| Compound | Space group | Theory | Result |
|---|---|---|---|
| CuMg₂₃Mo₇N₃₂Re | Cm | r2SCANh | computed band gap 2.6 eV |
| Ir₇Ni₂Rh₃Ta₄ | P-4m2 | DFT-r2SCAN | ρ 18.10 g cm⁻³; energy above the convex hull of competing phases 10 meV per atom; atomization energy per atom 7.36 eV atom⁻¹; Fermi-level density of states 0.45 per eV per atom |
| BaCr₂O₈Rb₂ | R-3m | r2SCAN+rVV10 | heat of formation -2.4 eV atom⁻¹ |
| orthorhombic perovskite GaGdO₃ | - | DFT-HSE06 | heat of formation -2.8 eV atom⁻¹ |